{"formula": "Zr5PdGe2", "sg": "Cmcm", "case": "(001) surface", "xc": "DFT-r2SCAN", "E_surf [J m⁻²]": 1.7}